[PET-OMAD-S (machine-learned potential)] Hf2ZrTa3N6 (P-62m): VRH shear modulus G = 150.6 GPa, Young's modulus (Voigt–Reuss–Hill average) = 381.7 GPa, frequency of the highest optical mode at Γ in the computed cell = 654.8 cm⁻¹, mixing energy relative to ZrTaN2 and HfTaN2 in the P-6m2 structure = -0.929 meV per atom